Simulation summary

At the DFT-PBEsol level, platinum on the gallium site in IGZO in R3m (ordered model, charge -1, Pt relaxed off the site) (remark: its small supercell probably lowers the symmetry) shows a distance from Pt to O (the 5th nearest O among the neighbors of Pt and of its starting site) of 2.58 Å and a stretching force constant between Pt and O (the 5th nearest O among the neighbors of Pt and of its starting site) of 1.1 eV/Å².